PET-OMAD-S (machine-learned potential) gives CsPSSe$_{2}$ in Immm, No. 71 (-1.6% axial strain in the [100] direction) (remark: without LO-TO splitting) an ω$_{max}$(Γ) of 506 1/cm.
PBEsol+SOC predicts that Mg$_{2}$PbO$_{4}$ in Fd$\bar{3}$m, No. 227 has a calculated bandgap energy of 0.65 eV.
GGA-PBEsol predicts that ordered K$_{0.75}$Rb$_{0.25}$I in Cmmm, No. 65 (remark: without LO-TO splitting) has an ω$_{max}$(Γ) of 121 1/cm.
HSE06 predicts that Hf$_{2}$Ta$_{2}$CN$_{3}$ in Cmmm, No. 65 has a calculated bandgap energy of 0.00 eV.
r²SCAN predicts that RuAu in P4/nmm, No. 129 has an elastic stiffness coefficient c$_{13}$ of 149.9 GPa, an elastic stiffness coefficient c$_{33}$ of 243.2 GPa, an elastic stiffness coefficient c$_{44}$ of 48.48 GPa, a Poisson's ratio from the Hill-averaged bulk and shear moduli of 0.348, a polycrystalline longitudinal sound velocity of 4.274 km/s and a transverse acoustic velocity v$_{T}$ in polycrystalline form of 2.066 km/s.
vdW-DF3-opt1 gives Ta2Nb2GeSi in P4mm a calculated bandgap energy of 0.00 eV.
PET-OMat-S (machine-learned potential) predicts that In$_{2}$Al$_{2}$PSb$_{3}$ in R3m, No. 160 has a lowest optical phonon frequency at Γ (imaginary shown as negative) of 28.27 1/cm.
PBEsol+DMFT gives TaTiW$_{3}$ in I4mm, No. 107 a maximum PM-phase persistent d-shell moment of 0.099 Bohr magnetons, a largest instantaneous d-electron local moment of 1.593 Bohr magnetons and a ratio of the quasiparticle effective mass to the band mass of 1.032.